Simulation summary

HSE06 gives a (11-20) slab of B4PAsSb2 [R3m, rhombohedral] (8.7 Å thick) an IP of 5.31 eV.